First-principles data

formula & symmetry & system & theory & remark & result \\
\hline
Bi₃ScS₆ & #148 & - & r2SCAN+rVV10 & - & calculated band gap 1.92 eV \\
PbLa₇GaAl₇O₂₄(211) surface & #1 & - & r²SCAN & - & γ_surf 1.54 J m⁻² \\
clinopyroxene CaMgGe₂O₆ & - & - & HSE & - & calculated direct band gap 5.29 eV \\
double perovskite LiLa₂SbO₆(100) surface & - & - & r²SCAN & - & γ_surf 1.05 J m⁻² \\
Nb₃MoCrSiB₂ & #42 & - & r²SCAN & - & mass per unit volume 7.63 g/cm^3; energy relative to the most stable decomposition products 27 meV atom⁻¹; cohesion energy 6.30 eV/atom; DOS at the Fermi level 0.40 per eV per atom \\
Ag₈C₃₁N₂₄S & #1 & - & r2SCAN+D4 & - & mean atomic volume 15.2 Å³ per atom \\
ScCuSb(0001) surface & #156 & - & r²SCAN & - & γ_surf 1.03 J m⁻² \\
BaSrScWO5N & Imm2 & - & TASK & - & calculated TASK lowest direct band gap minus fundamental band gap 0.00 eV \\
rock-salt MgO & - & ion: H, by: interstitial, directions: 1 & a learned potential (on structures that it relaxed and DFT didn't) & - & E_m (H_i, lowest-barrier path, MLIP) 0.44 eV \\
Sc₂CrZrGe₄Se₁₂(11-1) surface & #5 & - & r2SCAN+rVV10 & - & γ_surf 0.37 J m⁻² \\
BaCu₃ & #59 & - & r²SCAN & - & mass per unit volume 6.40 g/cm^3; cohesion energy 3.44 eV/atom; DOS at the Fermi level 0.404 per eV per atom \\
Sc₂Os & #139 & compare: mixture & RPBE against the same mixture relaxed again & - & RPBE energy relative to the mixture of competing phases -20 meV atom⁻¹ \\
Bi₂CdO₆ & #162 & element: O & r²SCAN & - & surface V_O formation energy 0.79 eV \\
ZnAl & #166 & - & r²SCAN & - & mean atomic volume 15.3 Å³ per atom \\
Na₂Al₂Si₂Te₂Se₅S & #1 & - & r2SCAN+rVV10 & - & energy relative to the most stable decomposition products 22 meV atom⁻¹ \\
Y₂MgNSe₂F & #11 & - & r2SCAN+rVV10 & - & mass per unit volume 4.90 g/cm^3; energy relative to the most stable decomposition products 22 meV atom⁻¹; cohesion energy 5.48 eV/atom \\
aragonite-type LaBO₃(101) surface & - & against: GaN & HSE06, as a correction to r2SCAN & - & ionization potential from the HSE06 hybrid functional 6.62 eV; E_vac − E_C (HSE06) -0.05 eV \\
WIr₄Tl(001) surface & #139 & - & r²SCAN & - & γ_surf 0.26 J m⁻² \\
ordered InSe₀.₂₅S₀.₇₅ & #156 & - & r2SCAN+rVV10 & - & compression modulus 31 GPa \\
ZnZr₈N₄ & #87 & - & r²SCAN & - & magnetic moment 0.00 μB per atom \\
RbNbB₂O₆ & #33 & - & r²SCAN & - & rigidity modulus 25 GPa; Young's modulus of elasticity 61 GPa \\
perovskite GdRhO₃ & - & - & r²SCAN & the magnetic order is undecided & highest magnetic moment on any atom 6.84 μB; volume magnetization μ_0M 0.00 T; energy advantage of parallel spin alignment over the best alternative arrangement -1 meV per magnetic atom \\
LaCoSi & #198 & - & r²SCAN & - & rigidity modulus 28 GPa; Young's modulus of elasticity 76 GPa \\
CsRbAg & #160 & - & r2SCAN+rVV10 & - & mean atomic volume 65.2 Å³ per atom \\